{"compound": "palladium nickel indium antimonide PdNi2InSb", "space_group": "P3m1", "system": "(11-20)-oriented surface, film thickness 4.2 Å", "method": "r²SCAN", "surface energy [J/m²]": 1.1}